Computed values

Formula, Symmetry, System, Method, E_surf [J/m²]
(100)-oriented orthorhombic NiCoSi surface, "Pmn2_1, orthorhombic", film 3.7 angstroms in thickness, PBE, 2.2